First-principles data

- V₅Cr₄Ni in P4/mmm, tetragonal, (1 0 1) face, 11.3 Å film: HSE06 computed band gap 0.0 eV
- Ag₉Cu in Pmmm, orthorhombic, (1 1 0) face, 9.3 Å film: HSE06 computed band gap 0.0 eV
- rhombohedral LaCuO₃: HSE06 computed band gap 0.0 eV
- Zr4Se2Te3S3 in Cm: vdW-DF-cx computed band gap 0.0 eV